[HISS] Al5N4P (I-4m2), neutral N self-interstitial (N_{i}), 50 atoms per supercell: density of states N(E) averaged over approximately E_F ± 0.4 eV = 0.054 states/eV per atom
[HSE] beta-sodium tetrahydroborate (001) (P42/nmc), film 11.6 angstroms in thickness: minimum interatomic distance = 1.220 Å
[PET-OMat-S (machine-learned potential)] ordered Ta0.5Nb0.5Pt2 (Cmmm): average volume per atom = 16.5 Å^3/atom
[HSE06+D3] ordered HfS1.5Te0.5 (C2/m), isolated sheet, 4-layer slab: cleavage energy E_cl = 0.27 J/m²
[r²SCAN] AuLaGe (11-20) (P-6m2), film 6.6 angstroms in thickness: vacuum work function = 3.78 eV
[optB88-vdW] NiPdCa3 (010) (P21/m), film 4.2 angstroms in thickness: density of states N(E) averaged over approximately E_F ± 0.2 eV = 0.504 states/eV per atom
[PBEsol+DMFT] Pt2Fe2V, slab cut parallel to the (001) plane, thickness ≈ 8 Å, indexed as {110} in the underlying tetragonal cell: largest screened d-shell local moment in the paramagnetic phase = 2.371 μB, largest equal-time local magnetic moment of any d shell = 2.670 μB
[r2SCAN+rVV10] TiNb2C3 (C2/m), O-for-C substitution (OC) (site 1 of 2), sublattice concentration 1/18: substitution energy = -3.53 eV
[HSE03] Nb2TaTiC3 (11-20) (R3m), film 6.2 angstroms in thickness: density of states N(E) averaged over approximately E_F ± 0.2 eV = 0.519 states/eV per atom
[r²SCAN] ZnTi3CN (P-3m1), B-for-C substitution (BC), sublattice concentration 1/8: substitution energy = 1.55 eV
[r²SCAN] 6R-tantalum(IV) sulfide (R3m), Au-for-Ta substitution (AuTa) (site 1 of 2), sublattice concentration 1/8 (remark: doubtful: it includes the strain energy of another functional's geometry): substitution energy = 4.68 eV
[MS0] CuAuSeS3 (001) (P21/m), film 22.9 angstroms in thickness (remark: doubtful: it includes the strain energy of another functional's geometry): surface energy σ = 0.17 J/m²